First-principles data

Q: What does rev-vdW-DF2 give for an ordered monolayer of the phosphonic acid C4H11O3P (R-PO(OH)2 → RPO3H* + ½ H2, R = butyl) on bare Mo(110) substrate (4.09 molecules per nm², 2 per cell) (remark: this kind of calculation missed its lab check; such tilts were far too large)?
A: The mean θ_tilt (tail axis to surface normal) is 46 °.

Q: What does HSE06 on r²SCAN+rVV10 geometries give for halite-structured GaN with a cation-site Zn occupancy of 2.08% and an anion-site O occupancy of 2.08% (stress-free, one quasi-random Ga47ZnN47O cell) (remark: not checked against measurements)?
A: The valence band offset relative to the wurtzite phase (anion-aligned) is 0.13 eV and the conduction-band offset relative to the wurtzite phase, aligned at the anions is -1.05 eV.

Task: estimate the HSE result for As migration by the vacancy mechanism in wurtzite AlN [P63mc] (path: the lowest for long-range travel within one plane, on N's site, paired with a vacancy of N, charge +1) (remark: a rival form or path lies close; not checked against measurements).
Answer: volume of migration, defined as +∂Em/∂p 4.9 Å3, dE_m/dε for in-plane biaxial strain, (001) plane (ε > 0 in tension) -16 meV/%, (∂Em/∂ε)_min over orientations, uniaxial stress along [100], tension positive -47 meV/% and maximum strain derivative of the migration barrier over orientations, uniaxial stress along [100] (tensile strain positive) 59 meV/%

Task: estimate the harmonic transition-state theory on optB88-vdW//rev-vdW-DF2 result for the reaction H2* → 2 H* on Si-terminated C54-TiSi2(111) (remark: the same calculation in rev-vdW-DF2 missed its lab check on barriers; DFT didn't follow the whole path).
Answer: log10(kf/s⁻¹) at 200 °C 6.7, log10(kf/s⁻¹) at 300 °C 7.1, log10(kf/s⁻¹) at 400 °C 7.4, log10 of the backward rate constant in site⁻¹ s⁻¹ at 300 °C and unit coverages 7.0 and log10 γ at 300 °C, γ = reaction probability per gas-surface collision -4.1

Q: What does LAK on r²SCAN geometries give for a Zn atom (bonded to 4 O; 3.09 Å from the defect) at interstitial H (charge -1; as a hydroxyl; nearest metals Ga at 2.4 Å, In at 2.5 Å, Zn at 2.7 Å, In at 2.9 Å and In at 3.0 Å) in low-density amorphous InGaZnO4 (4.75 g/cm³) (remark: such values missed their lab check; a learned potential made the glass; metals trap two of the electrons, and in HSE06 such forms are almost never as stable as charge +1)?
A: The ⁶⁷Zn quadrupolar coupling constant C_Q is 31.3 MHz.

Q: What does ωB97M-V//ωB97X-D3(BJ) give for the gas-phase dissociation IrCp(CO)(PMe3)⁻ → IrCp(CO)⁻ + PMe3 (remark: not checked against measurements; the ion is at best metastable; a dipole-bound anion wouldn't show in this basis)?
A: The energy of dissociation at 0 K is 1.03 eV.

Task: estimate the B2GP-PLYP-D3(BJ)//ωB97X-D3(BJ) result for gaseous HfCl2(NEt2) (name: dichloro(diethylamido)hafnium) (remark: not checked against measurements).
Answer: vertical ionization potential 6.83 eV, adiabatic ionization energy (rearranged cation) 6.26 eV, vertical electron affinity (VEA) 0.76 eV, electron affinity (adiabatic) 0.84 eV and E(neutral) − E(anion) at the anion's equilibrium geometry 1.03 eV

Q: What does r²SCAN give for an O atom (neighbours In at 2.09 Å (which has 5 O), In at 2.13 Å (4 O), In at 2.29 Å (6 O), In at 2.30 Å (6 O); 2.55 Å from the defect) at an O vacancy (charge +2; the missing O was bonded to 3 In; nearest metals In at 2.2 Å, In at 2.5 Å, Ga at 2.7 Å, Zn at 2.7 Å and Zn at 2.8 Å) in amorphous 2:1:1 indium-gallium-zinc oxide (remark: not checked against measurements; a learned potential made the glass; includes a lasting rearrangement of the glass; without the cell's charged background, about 0.2 eV higher per unit of positive charge; with the core hole its sign may differ)?
A: The initial-state contribution to the O 1s binding energy shift from the average over O atoms in the defect-free film is 0.92 eV and the change in the atom's initial-state O 1s binding energy on introducing the defect is 0.65 eV.

Q: What does scalar-relativistic LDA give for the Cl–Cs pair (neutral atoms, isolated) (lowest electronic state found, classical scattering by the repulsive part of the potential, by centre-of-mass energy) (remark: not checked against measurements)?
A: The cross section for momentum transfer at an energy of 100 eV is 4.89 Å², the cross section for momentum transfer at an energy of 300 eV is 2.88 Å², the cross section for momentum transfer at an energy of 1000 eV is 1.40 Å² and the cross section for momentum transfer at an energy of 3000 eV is 0.676 Å².

Task: estimate the r²SCAN+rVV10 result for wurtzite AlN with Zn on 12.5% of the cation sites and compensating vacancies on 4.17% of the N sites (stress-free, one quasi-random Al42Zn6N46 cell, single domain) (remark: not checked against measurements).
Answer: piezoelectric modulus e33 1.45 C/m², piezoelectric modulus e31 -0.55 C/m², piezoelectric modulus e15 -0.32 C/m² and effective piezoelectric stress coefficient e31,f of a clamped film -0.99 C/m²

Task: estimate the ωB97M-V//PBE0-D3(BJ) result for the gas-phase reaction Ta(OtBu)5 → Ta(OtBu)4 + OtBu (remark: not checked against measurements).
Answer: DH_298 (bond dissociation enthalpy) 419.7 kJ mol⁻¹, ΔGr at 298 K and 1 bar 348 kJ mol⁻¹, ΔGr at 500 K and 1 bar 298 kJ mol⁻¹ and ΔGr at 700 K and 1 bar 249 kJ mol⁻¹

Q: What does harmonic transition-state theory on RPBE//rev-vdW-DF2 give for RhH(PF3)* dissociation into RhH* and PF3* on Rh(111) (remark: a ligand is bound by another atom than usual)?
A: The log10(kf/s⁻¹) at 200 °C is 11.9, the log10(kf/s⁻¹) at 300 °C is 12.1 and the log10(kf/s⁻¹) at 400 °C is 12.3.

Q: What does HSE give for Ge_S point defect in unsupported puckered 2D GeS (remark: the same atoms are lower as another defect; not checked against measurements)?
A: The formation energy when neutral (from diamond-structure Ge and α-S) is 2.47 eV, the E^f(q = 0) at the Ge-rich limit is 2.02 eV and the E^f(q = 0) at the S-rich limit is 2.91 eV.

Q: What does r²SCAN on r²SCAN+rVV10 geometries give for a surface Co atom (bonded to H and 9 Co, and to S of the adsorbate; 0.1 Å above the adsorbate-free surface's top heavy atom) beside reacted PhSH (split into C6H5S (on Co) and H (on Co)) on bare Co(0001) (coverage 1.19 per nm²) (remark: other products may be lower)?
A: The net Bader charge of the cobalt atom in the ground state is 0.16 e, the Bader charge on core-ionised Co, counting the hole's positive charge is 0.03 e, the ground-state spin moment localized on Co is 1.72 μ_B and the local spin moment of Co in the presence of the core hole is 0.43 μ_B.

Task: estimate the HSE result for a dangling bond on twofold Si-coordinated N with H added near the Si3N4/Si(001) interface (3.4 Å into the amorphous Si3N4 from interface 1) (remark: one site in one model; a lower structure may be missing; not checked against measurements).
Answer: Eb(H) at constant q = 0 (vs. free H atom, Eb > 0 means bound) 4.51 eV, binding energy Eb with respect to a free H atom (EF at the Si VBM, Eb > 0 if bound) 4.22 eV, binding energy Eb with respect to a free H atom (EF at Si mid-gap, Eb > 0 if bound) 3.66 eV and E_bind (isolated H atom reference, EF = E_CBM(Si), > 0 if bound) 3.10 eV

Q: What does r²SCAN-D4/SMD//B3LYP-D4 give for the wet chemical oxidation of the Ge-Si bond in SiGe (cluster model Ge(SiH3)(OH)2-SiH3) by HO2⁻ in water (3 further explicit waters, etchant at 1 mol/L, multistep oxidation) (remark: this method missed its lab check)?
A: The Gibbs energy change ΔG for forming the prereaction complex from the separated reactants at 25 °C is 14.8 kJ mol⁻¹, the relative Gibbs energy of intermediate 1 (adduct, 25 °C, separated reactants = 0) is 4.2 kJ mol⁻¹, the Gibbs energy of the second transition state relative to the separated reactants (Si-O forms and Ge-O breaks, 25 °C) is 20.7 kJ/mol, the Gibbs energy of the second intermediate relative to the separated reactants (with the bond whole, 25 °C) is -0.6 kJ/mol, the Gibbs energy ΔG of the Ge–Si bond-breaking transition state TS3 at 25 °C referenced to infinitely separated reactants is 6.6 kJ mol⁻¹ and the Gibbs energy of the third intermediate relative to the separated reactants (with the bond broken and nothing in its place, 25 °C) is -11.3 kJ/mol.

Q: What does optB88-vdW//rev-vdW-DF2 give for cyclo[CH2CH2CH2CH2CH2CH2] adsorbed on Ru(0001) (remark: the same calculation in rev-vdW-DF2 missed its lab check on binding energies)?
A: The harmonic free energy of adsorption at 10 Pa and 200 °C is 0.27 eV, the harmonic free energy of adsorption at 10 Pa and 300 °C is 0.50 eV and the harmonic free energy of adsorption at 10 Pa and 400 °C is 0.72 eV.

Task: estimate the rev-vdW-DF2//r²SCAN+rVV10 result for adsorbed Cl2 on β-Si3N4(0001) with surface densities of 6.0 nm⁻² OH and 6.0 nm⁻² NH (coverage 0.67 per nm², intact) (remark: not checked against measurements; the surface is metastable, as it has a lower form).
Answer: adsorbate binding energy Eb (more negative = stronger binding) -0.30 eV

Task: estimate the PBEsol on HSE06 geometries result for B on Ge's site next to a vacancy of Si in zinc-blende SiGe [F-43m] (an ordered alloy, charge 0, spin 1/2, about Cs symmetry, nucleus: Si with 4 Ge at 2.40 to 2.41 Å, 6.08 Å from the atom with the most spin, mean of 2 alike) (remark: the isotropic part lacks core polarization).
Answer: isotropic hyperfine constant a(²⁹Si) -13.2 MHz and A_dip(²⁹Si) (A∥ = A_iso + 2A_dip) -2.38 MHz

Task: estimate the ωB97M-V/C-PCM//B3LYP-D4 result for the aqueous cleavage of the Ge-O bond of Ge(OH)3-OGe(OH)3 (a cluster model of GeO2) by H2PO4⁻ (3 further explicit waters, etchant at 1 mol/L, associative path) (remark: this method missed its lab check).
Answer: Gibbs energy change ΔG for forming the prereaction complex from the separated reactants at 25 °C -28.4 kJ mol⁻¹, Gibbs energy of activation Δ‡G for TS1 measured from the isolated reactants (formation of the Ge-O bond, 25 °C) -10.7 kJ mol⁻¹, relative Gibbs energy of intermediate 1 (adduct, 25 °C, separated reactants = 0) -31.5 kJ mol⁻¹, G(TS2) − G(separated reactants) for H transfer at 25 °C 13.8 kJ mol⁻¹, Gibbs free energy change from the separated reactants to the second intermediate, an adduct, at 25 °C 0.7 kJ mol⁻¹ and G_rel of the product complex (25 °C, reference: infinitely separated reactants) -10.6 kJ mol⁻¹

Task: estimate the r²SCAN result for a Zn atom (bonded to 5 O; 2.86 Å from the defect) at interstitial H (charge +1; as a hydroxyl; nearest metals Ga at 2.4 Å, Zn at 2.6 Å, In at 2.6 Å, Ga at 2.7 Å and Zn at 2.9 Å) in amorphous 1:3:2 indium-gallium-zinc oxide (remark: such values missed their lab check; a learned potential made the glass).
Answer: ⁶⁷Zn quadrupolar coupling constant C_Q 21.6 MHz and quadrupolar asymmetry parameter ηQ 0.41

Task: estimate the r²SCAN+rVV10//rev-vdW-DF2 result for the decomposition of surface-bound CH3NH2 to surface-bound CH3NH and hydrogen adatom on Ir(111) (remark: the same calculation in rev-vdW-DF2 missed its lab check).
Answer: energy barrier for the surface reaction from the adsorbed initial state 1.30 eV and TS energy vs. gas-phase reactant -0.43 eV

Q: What does r²SCAN+rVV10 give for the removal of one surface atom as SiH2(g) on H-adsorbed Si(111) (θ = 15.6 H/nm², clean starting surface: 2×2 with adatoms and rest atoms) (1.53 nm² cell) (remark: not checked against measurements; a rebuilt layer, which a real surface needn't reach; an upper bound)?
A: The minimum removal energy over the sites sampled, any ligands coming from the surface is 2.91 eV.

Q: What does r²SCAN-D4//ωB97X-D3(BJ) give for the gas-phase dissociative electron attachment e⁻ + Zr(OMe) → Zr + OCH3⁻ (remark: not checked against measurements; an atom's spin-orbit lowering may be too small)?
A: The thermodynamic energy threshold E_thr at 0 K is 3.31 eV.

Q: What does r²SCAN ΔSCF give for an O atom (neighbours Ga at 1.81 Å (which has 4 O), Ga at 1.84 Å (4 O), Ga at 2.01 Å (5 O); 2.26 Å from the defect) at an O vacancy holding one H (charge +1; as H on metal; the missing O was bonded to 3 Ga; nearest metals Ga at 1.8 Å, Ga at 2.0 Å, Ga at 2.1 Å, Ga at 2.8 Å and Ga at 3.4 Å) in amorphous 1:4:1 indium-gallium-zinc oxide (remark: not checked against measurements; a learned potential made the glass; without the cell's charged background, about 0.2 eV higher per unit of positive charge)?
A: The oxygen 1s core-level binding energy minus its mean value in the film without defects is 0.54 eV.

Q: What does RPBE-D3//r²SCAN+rVV10 give for imidazole adsorbed on amorphous Al2O3 with 7.2 OH per nm² (coverage 0.90 per nm², intact) (remark: not checked against measurements; one small patch, and a learned potential made the glass; the surface is metastable, as it has a lower form)?
A: The adsorbate binding energy Eb (more negative = stronger binding) is -1.43 eV.

Task: estimate the r²SCAN+rVV10 result for a free-standing (001) film of 6 cation layers cut from polar orthorhombic (Pca21) ZrO2 (polar axis c, with 2 NH3 taken up on each face per 27 Å² cell, faces named by its polarization as cut) (remark: not checked against measurements; the film left that phase as it relaxed, and what it became depends on the search).
Answer: mean QTAIM charge of the cations in cation plane 1 from the surface at the positive end of the polarization 2.62 e, mean QTAIM charge of the cations in cation plane 2 from the surface at the positive end of the polarization 2.67 e, mean QTAIM charge of the cations in cation plane 3 from the surface at the positive end of the polarization 2.67 e, mean QTAIM charge of the cations in cation plane 4 from the surface at the positive end of the polarization 2.67 e, mean QTAIM charge of the cations in cation plane 5 from the surface at the positive end of the polarization 2.67 e and mean QTAIM charge of the cations in cation plane 6 from the surface at the positive end of the polarization 2.62 e

Task: estimate the DD-RSH-CAM result for nickel at the lithium position (NiLi) in ferroelectric NbLiO3 [R3c] (remark: this method missed its lab check on levels).
Answer: emission FWHM at 300 K for electron capture in charge state +2 0.72 eV

Q: What does r²SCAN give for substitutional N on the O site in amorphous In-Zn-O (In:Zn = 1:3) (at an O site originally bonded to Zn at 1.96 Å, Zn at 1.96 Å, Zn at 1.99 Å, In at 2.18 Å, Fermi level at the conduction band minimum, against ½N2 and ½O2) (remark: a learned potential made the glass; not checked against measurements, and a related check on crystals missed; a single hole may be bound too weakly; one site in one model; may include the glass's own relaxation)?
A: The charged-state formation energy (q = 0) is 4.66 eV.

Task: estimate the HSE06+rVV10 on r²SCAN+rVV10 geometries result for single Co atom on unsupported 1H-phase WSe2 monolayer with one substitutional O at an upper-face Se site (remark: not checked against measurements; assumes that the spin changes freely).
Answer: activation energy for passing through the sheet from above, starting from the landing site 2.04 eV, through-sheet diffusion barrier from below, starting at the landing site 1.69 eV and penetration barrier through the sheet from the most stable site 1.70 eV

Task: estimate the GGA-PBEsol result for an adsorbed Ir monomer on ML 1T-SnS2 (including any reaction with the surface) (remark: the same calculation in r2SCAN+rVV10 missed its lab check; it reacts with the surface, and a lower structure may well be missing).
Answer: Eb = E_slab + E_atom − E_slab+atom 6.77 eV

Q: What does r²SCAN+rVV10 give for (dimethylamino)trimethylsilane adsorbed on bare tetragonal W2N(001), of the β-Mo2N type (1.46 nm² cell) (remark: the slab has a lower form)?
A: The shortest N–W distance between the molecule and the surface (N in the molecule, W in the surface) is 2.36 angstrom, the adsorption-induced elongation of the molecule's longest-stretched Si-N bond is 5 % and the Bader charge of the adsorbate is -0.07 e.